Computed values

| Compound | Symmetry | Method | Volume per atom [Å3/atom] |
|---|---|---|---|
| diphosphorus pentasulfide | P31m | r2SCAN+rVV10 | 26 |